Computed values

formula; symmetry; case; theory; remark; result
PbSnSeTe; P4/mmm, no. 123; (001) biaxial strain, ε = +1.5%; MACE-MPA-0 (machine-learned potential); -; mean atomic volume 32.7 Å^3/atom
ordered Ga0.5Al0.5P; P3m1, no. 156; +0.8% strain applied along the [0001] axis; DFT-r2SCAN; without LO-TO splitting; highest-frequency Γ mode without LO–TO splitting 439 cm^-1